First-principles data

scalar-relativistic r²SCAN run on free pair of neutral xenon and tantalum atoms, lowest electronic state found, spin-unrestricted finished: number of excess majority-spin electrons at a distance of 2.8 Å = 5, number of excess majority-spin electrons at a distance of 3 Å = 3, number of excess majority-spin electrons at a distance of 3.25 Å = 3, number of excess majority-spin electrons at a distance of 3.5 Å = 3
scalar-relativistic r²SCAN run on free pair of neutral nitrogen and tellurium atoms, lowest electronic state found, spin-unrestricted finished: number of excess majority-spin electrons at a distance of 0.45 Å = 3, number of excess majority-spin electrons at a distance of 0.5 Å = 3, number of excess majority-spin electrons at a distance of 0.6 Å = 3, number of excess majority-spin electrons at a distance of 0.7 Å = 1, number of excess majority-spin electrons at a distance of 0.8 Å = 1, number of excess majority-spin electrons at a distance of 0.9 Å = 3
scalar-relativistic r²SCAN run on free pair of neutral gallium and arsenic atoms, lowest electronic state found, spin-unrestricted finished: number of excess majority-spin electrons at a distance of 0.25 Å = 2, number of excess majority-spin electrons at a distance of 0.3 Å = 0.00, number of excess majority-spin electrons at a distance of 0.35 Å = 0.00, number of excess majority-spin electrons at a distance of 0.4 Å = 0.00, number of excess majority-spin electrons at a distance of 0.45 Å = 4, number of excess majority-spin electrons at a distance of 0.5 Å = 2
scalar-relativistic LDA run on free pair of neutral sulfur and technetium atoms, lowest electronic state found, spin-unrestricted (remark: unlike r2SCAN's) finished: number of excess majority-spin electrons at a distance of 0.4 Å = 1, number of excess majority-spin electrons at a distance of 0.45 Å = 1, number of excess majority-spin electrons at a distance of 0.9 Å = 1, number of excess majority-spin electrons at a distance of 1.6 Å = 1
scalar-relativistic LDA run on free pair of neutral beryllium and strontium atoms, lowest electronic state found, spin-unrestricted (remark: unlike r2SCAN's) finished: number of excess majority-spin electrons at a distance of 0.25 Å = 0.00, number of excess majority-spin electrons at a distance of 0.3 Å = 2, number of excess majority-spin electrons at a distance of 2.6 Å = 0.00
scalar-relativistic r²SCAN run on an isolated pair of neutral H and Cd atoms, lowest electronic state found, spin-unrestricted finished: number of excess majority-spin electrons at a distance of 0.05 Å = 1, number of excess majority-spin electrons at a distance of 0.07 Å = 1, number of excess majority-spin electrons at a distance of 0.1 Å = 1, number of excess majority-spin electrons at a distance of 0.125 Å = 1, number of excess majority-spin electrons at a distance of 0.15 Å = 1, number of excess majority-spin electrons at a distance of 0.2 Å = 1
scalar-relativistic Hartree-Fock run on an isolated pair of neutral Cr and Re atoms, lowest electronic state found, spin-unrestricted (remark: unlike r2SCAN's) finished: number of excess majority-spin electrons at a distance of 0.4 Å = 3
scalar-relativistic r²SCAN run on an isolated pair of neutral Xe and Ir atoms, lowest electronic state found, spin-unrestricted finished: number of excess majority-spin electrons at a distance of 0.9 Å = 1, number of excess majority-spin electrons at a distance of 1 Å = 1, number of excess majority-spin electrons at a distance of 1.1 Å = 1, number of excess majority-spin electrons at a distance of 1.2 Å = 1, number of excess majority-spin electrons at a distance of 1.3 Å = 1, number of excess majority-spin electrons at a distance of 1.4 Å = 1